## unsupported monolayer graphene, recoil ejection of C from the surface, C recoil of 22.07 eV, one trajectory, polar 25° from the outward normal, azimuth random among open directions, the C being the highest atom with 3 bonds to surface C atoms, 3.91 nm² cell, 0 K
r2SCAN molecular dynamics results
rise in potential energy 35.94 fs into the simulation: 17.31 eV
rise in potential energy 44.63 fs into the simulation: 17.28 eV

## β-Ga2O3 (C2/m), Si_Ga-Zn_Ga complex, charge +1, at a 4-fold site of Ga, C1 symmetry, atom: the defect's Si, with 4 O as neighbours
DFT (r2SCAN) results
on-site force constant along the stiffest axis (all other atoms fixed): 46.2 eV/Å²
middle eigenvalue of the on-site force-constant matrix with all other atoms held fixed: 40.2 eV/Å²
smallest eigenvalue of the on-site force-constant matrix with all other atoms held fixed: 37.3 eV/Å²